LuMn$_{4}$Al$_{8}$ in I4/mmm by r2SCAN → Mn NQCC (absolute value) 25.4 MHz, maximum manganese nuclear quadrupole resonance (NQR) frequency 7.50 MHz